Calculated properties

Crystal, Symmetry, Method, Result
C₁₈H₁₅F₄IrNO, P1̄, r2SCAN+rVV10, Bader volume averaged over N sites 22.7 Å3; Bader volume averaged over H sites 6.4 Å3; Bader volume averaged over Ir sites 17.4 Å3; Bader volume averaged over C sites 8.9 Å3; Bader volume averaged over O sites 17.6 Å3; Bader volume averaged over F sites 15.2 Å3
Rb3Lu(PO4)2, P-3m1, DFT-r2SCAN, Bader volume averaged over Rb sites 24.7 Å3; Bader volume averaged over Lu sites 11.8 Å3; Bader volume averaged over P sites 2.7 Å3; Bader volume averaged over O sites 16.5 Å3
K2Li2USe4, C2/m, r2SCAN+rVV10, Bader volume averaged over K sites 22.1 Å3; Bader volume averaged over Li sites 3.6 Å3; Bader volume averaged over U sites 20.9 Å3; Bader volume averaged over Se sites 40.1 Å3
SrYSi₄N₇, P6₃mc, DFT-r2SCAN, Bader volume averaged over Sr sites 17.3 Å3; Bader volume averaged over Y sites 11.9 Å3; Bader volume averaged over Si sites 3.4 Å3; Bader volume averaged over N sites 15.9 Å3
Cs₂Pb₂Te₂Se, C2/m, r2SCAN+rVV10, Bader volume averaged over Cs sites 41.9 Å3; Bader volume averaged over Pb sites 32.9 Å3; Bader volume averaged over Te sites 55.5 Å3; Bader volume averaged over Se sites 41.8 Å3
Ca2Pt2Sn, Immm, DFT-r2SCAN, Bader volume averaged over Ca sites 13.9 Å3; Bader volume averaged over Pt sites 28.9 Å3; Bader volume averaged over Sn sites 27.4 Å3
BiP₄O₁₂, C2/c, DFT-r2SCAN, Bader volume averaged over Bi sites 14.5 Å3; Bader volume averaged over P sites 2.8 Å3; Bader volume averaged over O sites 15.8 Å3
CaSc3Al8, P3m1, DFT-r2SCAN, Bader volume averaged over Ca sites 13.5 Å3; Bader volume averaged over Sc sites 13.2 Å3; Bader volume averaged over Al sites 21.4 Å3